Calculated properties

LiCu2Si (space group Fm-3m, no. 225) (monocrystalline with (111) top facet, current flow in the plane of that facet and normal to [10-1], zero surface specularity) was studied in r2SCAN + a Boltzmann size-effect model (remark: not checked against measurements; its bulk resistivity comes from a calculation that missed its lab check), where its ρ_film (5 nm, 295 K) equals 14.6 μΩ cm, its ρ_film (10 nm, 295 K) equals 10.1 μΩ cm and its ρ_film (20 nm, 295 K) equals 7.65 μΩ cm. Within transition-state theory on r2SCAN+rVV10, the etch step *AuCl2 + *Cl → AuCl3(g) (the Au is an adatom, and takes Cl from the terrace) on Au(111) with 3.4×10¹⁴ Cl/cm² on its terrace (1.16 nm^2 surface supercell) (remark: not checked against measurements; the products lie above the transition state; the saddle may be that of another motion) is found to have a log10 of the first-order rate constant for the step from the initial state, in s⁻¹, at 25 °C of -6.6, a log10 of the first-order rate constant for the step from the initial state, in s⁻¹, at 250 °C of 1.4 and a log10 of the first-order rate constant for the step from the initial state, in s⁻¹, at 600 °C of 5.6. Within r2SCAN meta-GGA, Cl substituting for Cu at the (211) twin boundary in θ-CuAl2 (one solute atom per 0.74 nm²) (remark: not checked against measurements; the solute relaxes over 1 Å off that site) is found to have a ΔE_seg for the lowest-energy segregation site, bulk CuAl2 substitutional reference (negative = attractive) of -0.63 eV. The (V(O) + V(O)) complex in cubic Y2O3 (charge -1, spin 1/2, about C2 symmetry, nucleus: Y with 4 O at 2.31 to 2.34 Å, with the most spin) was studied in PBEsol on HSE06 geometries (remark: hardly checked against measurements for such a metal; the orbital term is left out, and may be large; the isotropic part lacks core polarization), where its A_iso(⁸⁹Y) equals -13.1 MHz and its Y-89 axial HFCC b (A∥ = a_iso + 2b) equals -4.27 MHz. Within HSE06-D3(BJ)//r2SCAN+rVV10, the reaction Ru(tmm)(CO)3 → Ru(tmm)(CO)2* + CO (Ru(tmm)(CO)3 = tricarbonyl(trimethylenemethane)ruthenium) on a-SiO2 with 4.1 F/nm² (simulation cell cross-section 1.45 nm²) (remark: not checked against measurements; one patch of a glass that a learned potential made; the slab has a lower form) is found to have a reaction energy with the products still adsorbed, referenced to the separated reactants of 1.08 eV, an energy of the separated products relative to the separated reactants of 1.24 eV and a desorption energy of the gaseous by-product of 0.17 eV. Within binary-encounter-Bethe (BEB) theory on Hartree-Fock orbitals with an ωB97M-V threshold, gaseous InI (name: indium monoiodide) (remark: not checked against measurements) is found to have an electron-impact ionization rate constant (Maxwellian EEDF, Te = 2 eV) of 8.3e-16 m³/s, an electron-impact ionization rate constant (Maxwellian EEDF, Te = 3 eV) of 5.2e-15 m³/s, an electron-impact ionization rate constant (Maxwellian EEDF, Te = 5 eV) of 2.5e-14 m³/s and an electron-impact ionization rate constant (Maxwellian EEDF, Te = 10 eV) of 9.8e-14 m³/s. The reaction [C5H7O2]* + Mo(MeCp)(CO)2(NO) → [C5H7O2]Mo(MeCp)(CO)(NO)* + CO (Mo(MeCp)(CO)2(NO) = dicarbonyl(methylcyclopentadienyl)(nitrosyl)molybdenum) at a full inhibitor layer of acetylacetone (enol) (bound by Hacac + OH* → C5H7O2* + H2O; 3.6 per nm²), less one molecule per cell, on amorphous Al2O3 film surface with an areal OH density of 7.2/nm² (10 Pa gas pressure, 1.11 nm² cell) was studied in transition-state theory on HSE06-D3(BJ)//r2SCAN+rVV10 (remark: not checked against measurements; an unconfirmed saddle; one patch of a glass that a learned potential made; the slab has a lower form; with estimated vibrations), where its base-10 logarithm of the unimolecular rate constant from the adsorbed state in s⁻¹ at 250 °C equals -13.8. Ta(CH3C(CH2)CH3)F4 adsorbed on Al-terminated Al3Ta(110) was studied in rev-vdW-DF2, where its shortest interfacial Ta–Al bond, adsorbate Ta to surface Al equals 2.95 angstrom, its shortest Ta_ads–Ta_surf distance equals 3.14 angstrom, its shortest interfacial C–Al bond, adsorbate C to surface Al equals 2.24 angstrom, its shortest interfacial F–Al bond, adsorbate F to surface Al equals 1.78 angstrom, its r_max(Ta–C), adsorbate-internal bonds equals 2.31 angstrom and its maximum C-C bond length within the adsorbate equals 1.52 angstrom. an adatom of H on free-standing monolayer GaTe was studied in r2SCAN+rVV10, where its ground-state charge for electron chemical potential at midgap equals 1 e. An O atom (bonded to 3 Ga; 1.54 Å from the defect) at interstitial H (charge -1; as a hydroxyl; nearest metals Ga at 2.4 Å, Ga at 2.5 Å, Ga at 2.5 Å, Ga at 2.6 Å and Ga at 2.7 Å) in amorphous Ga2O3 was studied in r2SCAN meta-GGA (remark: not checked against measurements; a learned potential made the glass; metals trap two of the electrons, and in HSE06 such forms are almost never as stable as charge +1; includes a lasting rearrangement of the glass; without the cell's charged background, about 0.2 eV higher per unit of positive charge; with the core hole its sign may differ), where its initial-state O 1s core-level binding energy shift relative to the O average in the defect-free film equals 0.26 eV and its defect-induced initial-state shift in the O 1s binding energy of the same atom equals -0.44 eV. the gas-phase reaction P(NEt2)3 → P(NHEt)(NEt2)2 + C2H4 was studied in transition-state theory on ωB97M-V//PBE0-D3(BJ) (remark: not checked against measurements), where its log10 k∞ (s⁻¹) at 200 °C equals -18.6, its log10 k∞ (s⁻¹) at 300 °C equals -13.0 and its log10 k∞ (s⁻¹) at 400 °C equals -9.0. an O-vacancy defect near the SiO2–4H-SiC(11-20) interface (0.0 Å into the amorphous SiO2 from interface 1, total charge 0, reaction: Si-Si + H2O → Si-OH + H-Si) was studied in HSE06 + transition-state theory with a kT/h prefactor (remark: one path at one site in one model; an end point may not be fully relaxed; may include a change elsewhere in the stack; the path dips below its start; not checked against measurements), where its log10 of the ZPE-corrected forward rate constant in s⁻¹ at 125 °C equals -0.1 and its log10 of the ZPE-corrected forward rate constant in s⁻¹ at 400 °C equals 5.4. As in place of one Ru atom in the top plane of the Ru(10-10) surface was studied in rev-vdW-DF2 (remark: this method missed its lab check on pure metals), where its As-on-Ru defect formation energy E_f (chemical potentials: gas-phase AsH3 − 3/2 H2 for As, elemental solid for Ru) equals -2.62 eV and its segregation energy ΔE_seg referenced to a like site 4.6 Å beneath the surface (negative values favour this site) equals -2.71 eV. Within r2SCAN+rVV10, acetylacetone in its enol form on bare Pd(111) (molecular adsorption, coverage 0.95 nm⁻²) is found to have a distortion energy of the surface on adsorption of 0.10 eV, an adsorbate deformation energy of 0.93 eV, an E_int between the deformed adsorbate and surface of -2.65 eV and a nonlocal dispersion contribution to the adsorption energy of -0.72 eV. Within r2SCAN+rVV10, the etch step *NbOCl2 + *Cl → NbOCl3(g) (the Nb is an adatom, and takes Cl from the terrace) on Nb(110) with 4.9×10¹⁴ Cl/cm² on its terrace (1.23 nm^2 surface supercell) (remark: the initial surface has a lower form) is found to have a zero-point energy correction to the barrier height of -0.01 eV and a ZPE correction to ΔEr to the separated products of -0.01 eV. An O atom (bonded to 1 In, 1 Ga and 1 Zn; 2.53 Å from the defect) at interstitial H (charge -1; as H on metal; nearest metals Ga at 1.6 Å, In at 2.4 Å, Zn at 2.9 Å, Ga at 2.9 Å and Ga at 3.0 Å) in amorphous indium gallium zinc oxide with an atomic ratio of In:Ga:Zn = 1:3:6 was studied in HSE06 on r2SCAN geometries (remark: such values missed their lab check; a learned potential made the glass; usually not the lowest form at this charge; the sign means little, as η is near 1), where its C_Q (e²qQ/h) of ¹⁷O equals 3.54 MHz. Within ωB97M-V//r2SCAN+rVV10, tricarbonyl(cycloheptatriene)molybdenum adsorbed on a full inhibitor layer of acetylacetone (enol) (bound by Hacac + NH2* → C5H7O2* + NH3; 3.4 per nm²) on amorphous Si3N4 with 4.3 NH2 and 4.3 NH per nm² (1.16 nm² cell) (remark: not checked against measurements; one patch of a glass that a learned potential made; the slab has a lower form) is found to have an energy of molecular adsorption, with negative values meaning bound of -0.68 eV. Within rev-vdW-DF2//r2SCAN+rVV10, the reaction [C2H5O]* + Hf(NMe2)4 → NMe2* + [C2H5O]Hf(NMe2)3 (Hf(NMe2)4 = tetrakis(dimethylamido)hafnium) at a full inhibitor layer of ethanol (bound by EtOH → C2H5O* + ½ H2; 5.9 per nm²), less one molecule per cell, on clean (110) surface of molybdenum (simulation cell cross-section 1.54 nm²) (remark: not checked against measurements; the reference layer relaxed to a lower form) is found to have a reaction energy with the products still adsorbed, referenced to the separated reactants of -0.33 eV. Within optB88-vdW//rev-vdW-DF2, CH3N on a C54 TiSi2(131) surface terminated by both Si and Ti atoms (indexed with a < b < c) (remark: the same calculation in rev-vdW-DF2 missed its lab check) is found to have a formation energy relative to CH4(g), NH3(g) and H2(g) of -0.51 eV. Within scalar-relativistic r2SCAN, a free pair of neutral gallium and molybdenum atoms (lowest-energy state found, classical scattering from the repulsive branch, Ga incident on Mo at rest, as a function of laboratory energy) (remark: not checked against measurements) is found to have a nuclear stopping cross section per target atom at a projectile energy of 173 eV of 359 eV Å², a nuclear stopping cross section per target atom at a projectile energy of 518 eV of 666 eV Å², a nuclear stopping cross section per target atom at a projectile energy of 1727 eV of 1210 eV Å² and a nuclear stopping cross section per target atom at a projectile energy of 5180 eV of 1960 eV Å². The band of the O-H stretch of hydrogen-bonded OH bonded to two Hf (one mode per cell) at the reacting site after the step O-H* + HfCl4 → O-HfCl3* + HCl on hydroxylated m-HfO2(-111) with 2.3 terminal and 2.3 bridging OH groups per nm² (supercell cross-section 1.3 nm²) was studied in r2SCAN+rVV10 (remark: the product may have lower forms), where its mean bond distance of the stretching bonds equals 1.001 angstrom, its longitudinal Cartesian force constant between the bonded atoms equals 32.8 eV/Å² and its hydrogen-bonding distance r(H···O) equals 1.72 angstrom. Within scalar-relativistic PBE0, a free pair of neutral fluorine and tellurium atoms (lowest electronic state found, relative to the separated-atom limit) (remark: not checked against measurements) is found to have an interatomic potential energy U(r) at r = 0.5 Å of 923.4 eV, an interatomic potential energy U(r) at r = 0.6 Å of 521.2 eV, an interatomic potential energy U(r) at r = 0.7 Å of 313.5 eV, an interatomic potential energy U(r) at r = 0.8 Å of 197.2 eV, an interatomic potential energy U(r) at r = 0.9 Å of 124.1 eV and an interatomic potential energy U(r) at r = 1 Å of 74.56 eV. a free-standing Hf0.5Zr0.5O2 slab (parent phase: polar orthorhombic Pca21, orientation: (010), cation layers: 6) (polarization along the c axis, alternating Hf/Zr layers, coverage of 4 H2O per 27 Å² on each surface) was studied in one-shot HSE06 on r2SCAN+rVV10 orbitals and geometries (remark: not checked against measurements; some molecules are loosely bound and turn easily; sensitive to the arrangement of H; the k-mesh can miss a band edge), where its average bulk-based EA of the two surfaces equals 2.73 eV. Within r2SCAN+rVV10//rev-vdW-DF2, *CH2NH2 → *CH2 + *NH2 on the Si-terminated (111) facet of NiSi2 (remark: the same calculation in rev-vdW-DF2 missed its lab check) is found to have an activation energy (Ea) relative to the adsorbed reactant state of 1.00 eV. the electron-attachment-induced fragmentation of vapor-phase SnCl2(C2H4) into SnCl(C2H4)⁻ and neutral Cl was studied in ωB97M-V//ωB97X-D3(BJ) (remark: not checked against measurements), where its 0 K thermochemical threshold energy equals 2.12 eV. Within r2SCAN meta-GGA, Hf_In-H complex near the a-HfO2/a-In2O3 interface (3.0 Å deep in a-In2O3, measured from interface 1) (remark: one site in one model; a metastable level in HSE06; the glass itself may hold the carrier; includes a wider rearrangement of the stack; the same calculation in HSE06 missed its lab check) is found to have a Fermi level above the amorphous In2O3 VBM at which charge states +4 and +3 have equal formation energy of 0.87 eV. Within LAK on r2SCAN geometries, an In atom (bonded to 6 O at 2.14 to 2.21 Å) in indium gallium oxide (amorphous, 2 In per 1 Ga) (quenched, defect-free, sample ID 2) (remark: such values missed their lab check, which had only other elements; a learned potential made the glass) is found to have an indium-115 quadrupolar coupling C_Q of -90 MHz. Within r2SCAN-D4/SMD//B3LYP-D4, aqueous Si–O hydrolysis (cluster: Si(OH)3-OSiH3, model for: SiO2, reagent: H2O, assisting species: H2SO4) (microsolvated by 3 additional H2O, c(preassociated etchant) = 1 mol/L, associative path) (remark: this method missed its lab check) is found to have a ΔGRC relative to isolated reactants (T = 25 °C) of 10.9 kJ/mol, a G(TS1) − G(separated reactants) for Si–O bond formation with H transfer at 25 °C of 62.0 kJ/mol, a ΔG of the first intermediate (adduct) vs. separated reactants at 25 °C of 59.6 kJ/mol, a G_rel of intermediate 2 (adduct, 25 °C, reference: reactants at infinite separation) of 68.5 kJ/mol and a Gibbs free energy of the product complex relative to the separated reactants at 25 °C of 28.3 kJ/mol. Within r2SCAN+rVV10, the reaction C6H18NSi2* + H2O → SiMe3(NHSiMe3) + OH* at a full inhibitor layer of hexamethyldisilazane (bound by SiMe3(NHSiMe3) → Si2C6H18N* + ½ H2; 2.0 per nm²) on bare W(110) (1.48 nm² cell) (remark: this method missed its lab check on layers' densities and losses; some of the layer's molecules broke further as it was packed) is found to have a reaction energy with the products still adsorbed, referenced to the separated reactants of -0.86 eV, an energy of the separated products relative to the separated reactants of 0.10 eV, a reaction energy between isolated reactants and isolated products, surface annealed of -0.28 eV and a desorption energy of the gaseous by-product of 0.96 eV. Within LC-ωPBE-D3(BJ)/SMD//B3LYP-D4 with no outer waters, the aqueous conversion of [Sc(NH3)(H2O)7]³⁺ (square antiprismatic, singlet) to [Sc(NH3)(H2O)5]³⁺ (octahedral, singlet) (any H2O consumed or released counted as liquid water) (remark: not checked against measurements) is found to have a standard free energy change ΔG° at 25 °C of -21.6 kJ/mol. AlCp adsorbed on Al/Rh-terminated RhAl(110) was studied in rev-vdW-DF2 (remark: this method missed its lab check on binding energies), where its harmonic ΔG_ads at 200 °C, 10 Pa equals -1.85 eV, its harmonic ΔG_ads at 300 °C, 10 Pa equals -1.60 eV and its harmonic ΔG_ads at 400 °C, 10 Pa equals -1.36 eV. Within r2SCAN meta-GGA, a Zn atom (bonded to 3 O; to 4 O without the defect; 2.61 Å from the defect) at an O vacancy (charge +2; the missing O was bonded to 2 In and 2 Zn; nearest metals Zn at 2.3 Å, In at 2.5 Å, Zn at 2.6 Å, In at 3.1 Å and In at 3.3 Å) in amorphous indium gallium zinc oxide with an atomic ratio of In:Ga:Zn = 4:2:3 (remark: not checked against measurements; a learned potential made the glass; without the cell's charged background, about 0.2 eV higher per unit of positive charge; with the core hole its sign may differ) is found to have an initial-state Zn 1s core-level binding energy shift relative to the Zn average in the defect-free film of 0.75 eV and a defect-induced initial-state shift in the Zn 1s binding energy of the same atom of 0.44 eV.